PET-OMAD-S (machine-learned potential) gives a (1 1 0) slab of Mg3Pd3Ga2 [No. 63] (7.7 Å film) a surface energy of 1.10 J/m².
r2SCAN predicts that a (1 0 0) slab of MgLaGa2Al [No. 119] (4.3 Å film) has a surface energy of 1.08 J/m².
PBEsol predicts that a (0 1 0) slab of YSc5P6 [No. 12] (11.3 Å film) has a surface energy of 1.71 J/m².
HSE06 predicts that the (010) surface of Cd3Zn2Te5 [Cm] (8.9 Å film) has a surface energy of 0.23 J/m².
PBEsol gives a (1 0 0) slab of Nb5V [No. 12] (19.4 Å film) a surface energy of 2.46 J/m².
HSE06 gives a (0 0 1) slab of Ti2VGe6 [No. 21] (6.7 Å film) (remark: doubtful: it includes the strain energy of another functional's geometry) a surface energy of 1.75 J/m².
PBEsol+SOC gives a (0001) slab of Mn2Ga2Sn [No. 164] (5.0 Å film) a surface energy of 1.48 J/m².
HISS gives the (11-20) surface of SrLa2P [R3m] (4.1 Å film) (remark: doubtful: it includes the strain energy of another functional's geometry) a surface energy of 0.73 J/m².
vdW-DF2 predicts that a (1 0 0) slab of K2CdSnS4 [No. 82] (10.9 Å film) (remark: doubtful: it includes the strain energy of another functional's geometry) has a surface energy of 0.30 J/m².
HSE06 predicts that a (11-20) slab of YZrB4 [No. 191] (8.0 Å film) (remark: doubtful: it includes the strain energy of another functional's geometry) has a surface energy of 3.05 J/m².
HSE06 predicts that the (11-20) surface of LaHfAu2Ga2 [P-6m2] (8.9 Å film) (remark: doubtful: it includes the strain energy of another functional's geometry) has a surface energy of 1.47 J/m².
r²SCAN+D4 predicts that a (1 0 0) slab of ordered ZnS0.2Se0.4Te0.4 [No. 119] (4.1 Å film) has a surface energy of 0.40 J/m².
LDA gives a (1 1 0) slab of VWGe4 [No. 12] (6.1 Å film) (remark: doubtful: it includes the strain energy of another functional's geometry) a surface energy of 1.92 J/m².
PBEsol gives a (0 0 1) slab of Ta4SiSe8 [No. 216] (15.5 Å film) a surface energy of 0.38 J/m².
r2SCAN gives a (0 1 0) slab of Ta3W3Mo2 [No. 71] (11.3 Å film) a surface energy of 3.10 J/m².
PBEsol gives a (11-20) slab of AlBAs2 [No. 160] (5.5 Å film) a surface energy of 0.69 J/m².